Calculated properties

Q: What does r2SCAN give for TiNpKO₅ (C2/c, no. 15)?
A: The m_e* (4° from [001]) is 1.5 m_e, the effective mass of electrons along the crystallographic b axis is 16 m_e and the effective mass of electrons at an angle of 4° to the normal of the (100) plane is 26 m_e.

Q: What does r2SCAN give for VAg₇F₁₂ (R-3, no. 148)?
A: The electron mass m* in the basal (ab) plane is 11 m_e and the conduction-band effective mass along c is 32 m_e.

Task: estimate the r2SCAN result for Mg₂Cs₃H₇ (I4/mmm, no. 139).
Answer: electron mass m* in the basal (ab) plane 0.51 m_e and conduction-band effective mass along c 19 m_e

Task: estimate the r2SCAN result for CuHfNS (R-3m).
Answer: electron mass m* in the basal (ab) plane 0.63 m_e and conduction-band effective mass along c 4.6 m_e